Simulation summary

Calculations on Hf–O bond cleavage in Hf(OH)3-OHf(OH)3 (a cluster model of HfO2) by F⁻ in aqueous solution (1 M etchant, 4 more waters treated explicitly, bond from the metal to the incoming group forms first) with B3LYP-D4/C-PCM (remark: this method missed its lab check; the metal has fewer neighbors than in many solids, so may react far more easily than its film; the metal may hold too few waters; ωB97M-V's barriers on metals are below measured ones; forms with a further bridge, which can be much lower, were left out) yield a free energy rise between the two structures that determine the ωB97M-V barrier (25 °C) of 61.3 kJ/mol.
Calculations on the breaking of the Si–F bond in Si(OH)3-F by aqueous OH⁻ (explicit solvation by 6 further H2O, 1 mol dm⁻³ etchant, by an associative mechanism) with B3LYP-D4/C-PCM (remark: this method missed its lab check) yield a free energy rise between the two structures that determine the ωB97M-V barrier (25 °C) of 67.8 kJ/mol.
Calculations on the wet-etch step in which HF and H3O⁺ in water jointly break the Ti-O bond of the TiO2 cluster model Ti(OH)F2-OTi(OH)3 (pathway with the new ligand coordinating to the metal first, 3 additional explicit waters, preformed etchant complex at 1 mol/L) with B3LYP-D4/C-PCM (remark: this method missed its lab check; the metal has fewer neighbors than in many solids, so may react far more easily than its film; the metal may hold too few waters; ωB97M-V's barriers on metals are below measured ones; forms with a further bridge, which can be much lower, were left out) yield a free energy rise between the two structures that determine the ωB97M-V barrier (25 °C) of 49.6 kJ/mol.
With B3LYP-D4/C-PCM, we obtain for the aqueous cleavage of the Si-O bond of Si(OH)3-OB(OH)3⁻ (a cluster model of borosilicate glass) by HO2⁻ (keeping its O-O bond) (explicit solvation by 3 further H2O, 1 mol dm⁻³ etchant, by an associative mechanism) (remark: this method missed its lab check; continuum solvation is poor at so high a charge) a free energy rise between the two structures that determine the ωB97M-V barrier (25 °C) of 69.6 kJ/mol.
With B3LYP-D4/C-PCM, we obtain for Ge–N bond scission in GeF3-NHGe(OH)3 (oxidized Ge nitride surface cluster) by aqueous HF in the presence of H3O⁺ (3 additional explicit water molecules, 1 M preassociated etchant, associative pathway) (remark: this method missed its lab check; rough, as its top isn't a saddle) a free energy rise between the two structures that determine the ωB97M-V barrier (25 °C) of 55.6 kJ/mol.
Calculations on the cleavage of the Ga–P bond by HF in water for the Ga(OH)2(H2O)-PH2 cluster model of GaP (direct reaction in 1 M etchant without forming an adduct, 3 extra explicit solvent waters) with B3LYP-D4/C-PCM (remark: this method missed its lab check; the metal has fewer neighbors than in many solids, so may react far more easily than its film; the metal may hold too few waters; ωB97M-V's barriers on metals are below measured ones) yield a free energy rise between the two structures that determine the ωB97M-V barrier (25 °C) of 70.1 kJ/mol.
With B3LYP-D4/C-PCM, we obtain for the aqueous oxidation of the Si-Ge bond of Si(OH)-Ge at a corner of a ten-atom cage cut from silicon and capped with H, as on a (111) face, with Si elsewhere (a cluster model of SiGe) by peracetic acid (1 M etchant, +3 explicit H2O, multi-step oxidation) (remark: this method missed its lab check; ωB97M-V's barriers for Ge and SiGe are far above those from measured etch rates) a free energy rise between the two structures that determine the ωB97M-V barrier (25 °C) of 82.6 kJ/mol.
With B3LYP-D4/C-PCM, we obtain for the wet-etch step in which HF and H3O⁺ in water jointly break the Ge-Si bond of the SiGe cluster model GeH(SiH3)2-SiH3 (3 extra explicit water molecules, etchant 1 M with components pre-complexed, dissociative route) (remark: this method missed its lab check; ωB97M-V's barriers for Ge and SiGe are far above those from measured etch rates) a free energy rise between the two structures that determine the ωB97M-V barrier (25 °C) of 188.1 kJ/mol.